r²SCAN run on ZrCuZn2 (Fm-3m), (110) surface finished: specific surface energy = 1.28 J/m^2
PBEsol run on Mg3Zr4N7 (No. 65), wavelength: 1064, thickness: 10 finished: polarization contrast in reflectance at 1064 nm = 56 points
r2SCAN+rVV10 run on Mg3BiN (No. 194) finished: shear modulus of elasticity = 54 GPa, elastic modulus = 132 GPa
r²SCAN run on BeGa2GeN4 (No. 111), temperature: 300 finished: κL,c(300 K) from DFT (r2SCAN) + phonon BTE = 86.65 W m⁻¹ K⁻¹, r2SCAN gain in phonon thermal conductivity at 300 K with all elements monoisotopic = 17.9 %